[PBEsol] (11-20) trigonal GaAl2P3 surface [P3m1], 5.8-Å-thick slab: ionization potential (IP) = 5.49 eV
[LDA] (010) monoclinic HfZrO4 surface [Pc], 15.1-Å-thick slab: ionization potential (IP) = 7.21 eV
[HSE06@PBE] rhombohedral PbBrI [R3m], two-dimensional crystal, 1 monolayer (remark: doubtful): ionization potential (IP) = 7.32 eV
[PBEsol] (110) chalcopyrite ZnGeAs2 surface, 10.2-Å-thick slab: ionization potential (IP) = 4.98 eV
[SCAN] monoclinic MoWS4 [Cm], two-dimensional crystal, 1 monolayer: ionization potential (IP) = 6.02 eV
[LDA] (11-20) rhombohedral GaAlO3 surface [R-3], 7.3-Å-thick slab: ionization potential (IP) = 7.38 eV
[PBE0@PBE] BN [F-43m], (110) surface, 16.6 Å film: ionization potential (IP) = 7.99 eV
[PBEsol] (11-20) rhombohedral NaSbTe2 surface [R-3m], 10.9-Å-thick slab: ionization potential (IP) = 4.55 eV
[rev-vdW-DF2] 2H-WTe2, two-dimensional crystal, 2-layer-thick film: ionization potential (IP) = 4.87 eV
[PBEsol] BiInSe3, neutral antisite In on the Bi sublattice (In_Bi) in a sheet, 35 atoms per supercell (remark: doubtful): ionization potential (IP) = 5.79 eV
[PBE+D3(BJ)] (100) tetragonal AgCuIn2S4 surface [I-4], 11.2-Å-thick slab: ionization potential (IP) = 4.99 eV
[r2SCAN] (11-20) trigonal SnGeSi surface [P3m1], film thickness: 8.3 Å, termination: H: ionization potential (IP) = 4.64 eV
[PBEsol+D3] (111) α-Sn surface, film thickness: 7.5 Å, termination: H: ionization potential (IP) = 4.54 eV
[PBE] (11-20) rhombohedral AuInTe2 surface [R3m], 4.5-Å-thick slab: ionization potential (IP) = 5.10 eV
[HSE06@PBE] SnGeSe2 [P21/m], sheet, 2 layers: ionization potential (IP) = 4.94 eV
[PBEsol] Hf2TiSnS8, two-dimensional crystal: ionization potential (IP) = 6.30 eV
[PBE] (11-20) trigonal GaAlN2 surface [P3m1], 6.3-Å-thick slab: ionization potential (IP) = 5.85 eV
[PBE] (001) monoclinic CuP2 surface [P2_1/c], 13.7-Å-thick slab: ionization potential (IP) = 5.34 eV
[PBE+D3(BJ)] Ga2Al3Sb5 [Cm], (010) surface, 8.8 Å film: ionization potential (IP) = 4.79 eV
[PBEsol] (10-10) trigonal Al2InGa3Sb6 surface [P31m], 13.1-Å-thick slab: ionization potential (IP) = 4.75 eV
[r2SCAN] (0001) ilmenite-type MgSnO3 surface, 18.6-Å-thick slab: ionization potential (IP) = 6.31 eV
[PBEsol] (11-20) rhombohedral InGa4Sb5 surface [R3m], 8.8-Å-thick slab: ionization potential (IP) = 4.55 eV
[LDA] Pb2SeTe [R-3m], (11-20) surface, 4.4 Å film: ionization potential (IP) = 4.84 eV
[HSEsol] B3As2Sb [P3m1], (11-20) surface, 7.0 Å film: ionization potential (IP) = 5.51 eV